Computed values

With SevenNet-l3i5 (machine-learned potential), we obtain for a Hf-on-Sn substitution in SnSb$_{2}$Te$_{4}$ (R$\bar{3}$m) (1 in 4) (remark: doubtful: it includes the strain energy of another functional's geometry) a substitution energy E$_{sub}$ of -0.9 eV. Calculations on a Ru-on-Ir substitution in iridium diphosphide (IrP$_{2}$) (P2$_{1}$/c) (1 in 12) with PBEsol yield a substitution energy E$_{sub}$ of 0.9 eV. Calculations on a Pb-on-Sc substitution in ScGa$_{2}$AlN$_{4}$ (Pm) (1 in 4) with rSCAN (remark: doubtful: it includes the strain energy of another functional's geometry) yield a substitution energy E$_{sub}$ of 6.3 eV. With r2SCAN, we obtain for an Ir-on-Mg substitution in magnesium acetylide (MgC$_{2}$) (P4$_{2}$/mnm) (1 in 16) a substitution energy E$_{sub}$ of 2.7 eV. Calculations on a Mg-on-Cu substitution in beta-PdCu (1 in 16) with PBEsol yield a substitution energy E$_{sub}$ of -1.6 eV. With PBEsol, we obtain for Bi substituting for Sn in PtPd9Sn2 (P4/mmm) (1 in 4) a substitution energy E$_{sub}$ of 1.2 eV. Calculations on a Re-on-Au substitution (next to 10 Au and 2 Sn) in zeta′-Au$_{5}$Sn (1 in 20) with HSE06 (remark: doubtful) yield a substitution energy E$_{sub}$ of 2.9 eV. With PBEsol, we obtain for a Sn-on-P substitution in RbPS$_{3}$ (Immm) (1 in 8) a substitution energy E$_{sub}$ of 1.4 eV. Calculations on a Mg-on-In substitution (site 4 of 4) in In$_{4}$Ga$_{2}$N$_{3}$As$_{3}$ (P3m1) (1 in 16) with r2SCAN yield a substitution energy E$_{sub}$ of -1.2 eV. With HSE06, we obtain for a Pd-on-Cu substitution in Pt$_{7}$Cu (Fm$\bar{3}$m) (1 in 4) (remark: doubtful) a substitution energy E$_{sub}$ of 0.9 eV. Calculations on an Al-on-Si substitution (next to 6 Sc and 3 Zr) in ScZrSi (P31m) (1 in 18) with PET-OMAD-S (machine-learned potential) yield a substitution energy E$_{sub}$ of 1.7 eV. Calculations on a Sc-on-Ti substitution in TiGa$_{6}$ (P6$_{3}$/mmc) (1 in 6) with r2SCAN+D3(BJ)-ATM (remark: doubtful: it includes the strain energy of another functional's geometry) yield a substitution energy E$_{sub}$ of -0.4 eV. Calculations on a Hf-on-Ti substitution (14-fold site) in Ti$_{2}$Pt$_{2}$Cu$_{2}$InAl (P$\bar{4}$m2) (1 in 8) with PBEsol yield a substitution energy E$_{sub}$ of -0.3 eV. With PET-OMat-S (machine-learned potential), we obtain for a B-on-C substitution (next to 3 Ta and 3 Zr) in Zr$_{2}$TaC$_{2}$N (P3m1) (1 in 8) a substitution energy E$_{sub}$ of 0.5 eV. With HSE06, we obtain for a Ta-on-vanadium substitution (13-fold site) in V$_{3}$Pd$_{2}$ (I4/mmm) (1 in 15) a substitution energy E$_{sub}$ of -0.1 eV. With vdW-DF-C09, we obtain for a Fe-on-Ni substitution in PtNiCu$_{2}$ (I4/mmm) (1 in 8) (remark: doubtful: it includes the strain energy of another functional's geometry) a substitution energy E$_{sub}$ of -0.1 eV.